At the r²SCAN+rVV10 level, a surface Al atom (bonded to 3 N, and to P of the adsorbate; level with the adsorbate-free surface's top heavy atom) beside intact adsorbed PH3 on bare AlN(10-10) (coverage 1.08 per nm²) shows a d_min(Al–N) of 1.79 angstrom, a longest Al–N bond of 1.88 angstrom and an Al–P(ads) bond length of 2.51 angstrom.